Computed values

At the HSE06 hybrid DFT level, fluorine substituting for oxygen in amorphous indium gallium zinc oxide (In:Ga:Zn = 3:1:1) (nearest neighbors of the original O atom: Ga (1.86 Å), Zn (2.06 Å), In (2.34 Å), In (2.48 Å), EF = EC, vs. ½F2 and ½O2) (remark: a learned potential made the glass; not checked against measurements; one site in one model) shows a defect formation energy, q = +1 of -1.70 eV and a defect formation energy, q = -1 of 0.70 eV. According to r²SCAN+rVV10, one CO molecule in a-SiCN:H with 21 at.% H (modeled as Si46N32C26H28) (at rest in the lowest-energy site of one cell, centered 2.15 Å from the nearest atom of the pristine glass, shortest contact O–H 2.08 Å) (remark: the glass is a bond-switching model; for the intact gas, which may also react with the glass) has an overall charge on the molecule by Bader partitioning of -0.08 e, an intramolecular bond length of 1.139 Å, a maximum displacement magnitude among the glass matrix atoms of 0.19 Å and a distortion energy of the glass matrix of 0.05 eV. According to LAK on r²SCAN geometries, an O atom (bonded to 4 In; 2.93 Å from the defect) at interstitial H (charge -1; as a hydroxyl; nearest metals In at 2.6 Å, In at 2.7 Å, In at 2.7 Å, Zn at 2.9 Å and Zn at 3.1 Å) in amorphous indium zinc oxide with an atomic In:Zn ratio of 1:1 (remark: such values missed their lab check; a learned potential made the glass; metals trap two of the electrons, and in HSE06 such forms are almost never as stable as charge +1; includes a lasting rearrangement of the glass) has an oxygen-17 quadrupolar coupling C_Q of -0.64 MHz. At the PBEsol on HSE06 geometries level, the model's 64 O atoms bonded to three Al in the amorphous Al2O3 in a stack of Al2O3 on the In-terminated InAs(001) surface (remark: atoms' shifts narrowly missed their lab check; one small model of the interface) shows an avg. initial-state O 1s CLS vs. mean BE in the a-Al2O3 interior of 0.07 eV, a minimum O 1s binding energy shift without final-state screening, measured from the average line inside the amorphous Al2O3 of -1.05 eV and a max. initial-state O 1s BE shift (vs. mean BE inside the a-Al2O3) of 0.94 eV. At the rev-vdW-DF2 level, the reaction Al(CH3)Cl2* → Al(CH3)Cl* + Cl* on Al/Co-terminated CoAl(110) (remark: this method missed its lab check; the saddle is mainly another motion than the bond's breaking) shows an energy barrier for the surface reaction from the adsorbed initial state of 0.01 eV and an apparent activation barrier, referenced to the gas-phase reactant of -1.75 eV. At the RPBE//r²SCAN+rVV10 level, pentakis(dimethylamido)tantalum adsorbed on bare Mo(110) (1.12 nm² cell) (remark: not checked against measurements; the adsorbed molecule has a nearly broken bond) shows an E_ads of the molecule (negative = bound) of 1.70 eV. At the CCSD(T)//ωB97X-D3(BJ) level, the gas-phase dissociative electron attachment e⁻ + CHFBrI → CFBrI + H⁻ (remark: not checked against measurements) shows a 0 K thermochemical threshold energy of 3.33 eV. According to PBEsol ΔSCF on HSE06 geometries, an O atom (bonded to 3 Al at 1.76 to 2.01 Å; 1.3 Å into the amorphous Al2O3 from the interface) in a stack of orthorhombic Hf0.5Zr0.5O2(100) on amorphous Al2O3 (remark: atoms' shifts narrowly missed their lab check; one small model of the interface; the alloy is an ordered stand-in; includes this model's interface dipole) has an O 1s XPS chemical shift referenced to the mean line in the interior of the orthorhombic Hf0.5Zr0.5O2 of 1.00 eV, an initial-state part of the O 1s shift (relative to the mean line inside the orthorhombic Hf0.5Zr0.5O2) of 0.11 eV and a final-state (screening) part of the O 1s shift (relative to the mean line inside the orthorhombic Hf0.5Zr0.5O2) of 0.89 eV. At the r2SCAN meta-GGA level, a hydrogen–phosphorus defect pair (H_i–P_N) in gallium nitride (GaN) (charge +1, Cs symmetry, local vibrational mode: the 6th highest of 6 found about its light atoms, mostly of atoms other than the defect's H, in a phonon gap) (remark: its lab check passed, but had no case like this; the structure may be metastable in r2SCAN) shows a H→D isotope shift of the defect's harmonic vibrational frequency of -5.3 cm^-1 and a harmonic isotopic frequency ratio ω_H/ωD (D substituted for the H atom of the defect) of 1.013. At the r2SCAN meta-GGA level, wz-AlN with Y on 8.33% of all cation sites, ordered into alternate cation layers along c (Al44Y4N48 supercell, zero stress) shows a static dielectric constant in the c-plane, strain-clamped of 8.55 and an εzz (static, z ∥ c) at constant strain of 9.95. At the r2SCAN meta-GGA level, the N-for-O substitution in amorphous In-Ga oxide with 1 In to every 5 Ga (charge +1, as N bonded to an O, with O bonded to Ga at 1.85 Å, Ga at 2.09 Å, and N bonded to Ga at 1.94 Å, Ga at 1.97 Å, Ga at 2.14 Å) (remark: a learned potential made the glass) shows an O–N distance of 1.508 Å, a highest harmonic vibrational frequency of the defect atoms (host fixed) of 852 cm^-1, a Bader partial charge on that oxygen of -0.90 e and a Bader partial charge on that nitrogen of -0.90 e. According to ωB97X-D3(BJ), the gas-phase formation of Sc(HCOO)Br2 and HBr from ScBr3 and HCOOH by protonolysis has a newly formed Sc–O bond distance in product 1 of 2.09 Å, a Sc–O Mayer bond order in the first product (new bond) of 1.12, a charge on Sc in the first product from Hirshfeld population analysis of 0.60 e, a length of the newly formed H–Br bond in the second product of 1.42 Å and a MBO(H–Br) for the new bond in the second product of 0.99.